Computed values

## rhombohedral Al3CrCd2O8 [R-3m], [11-20], [0001] shear strain component = +2.25%
PBEsol results
computed energy band gap: 1.2 eV

## tetragonal NiRh4Ti3 [P4/mmm]
revTPSS results
remark: doubtful: it includes the strain energy of another functional's geometry
formation energy per atom: -0.6 eV atom⁻¹

## Y2Fe2In [Cmmm], +1.6% biaxial strain in the (010) plane, other dimensions held
HSE06 results
computed energy band gap: 0.0 eV

## orthorhombic Zr3HfBe8 [Fmmm]
HISS results
mean density of states in a window of roughly ±0.4 eV centred on E_F: 0.445 states/eV per atom

## tetragonal Co5Pd2Fe [I4/mmm], at p = 1.5 GPa
PBEsol results
mean density of states in a window of roughly ±0.2 eV centred on E_F: 1.093 states/eV per atom
spin polarization ratio near the Fermi energy: -68.85 %
maximum site-projected spin moment: 2.498 Bohr magnetons

## Ba2IrPtSe6 [Fm-3m], at 4 GPa
HSE06 results
mean density of states in a window of roughly ±0.2 eV centred on E_F: 0.704 states/eV per atom

## rhombohedral NiGe3S2Te2 [R-3m]
PBEsol results
mean density of states in a window of roughly ±0.2 eV centred on E_F: 0.500 states/eV per atom

## rhombohedral Ni5Ba6O15 [R32], +2% biaxial strain in (10-10), no Poisson relaxation
AK13 results
net magnetic moment μ: 0.1 Bohr magnetons per atom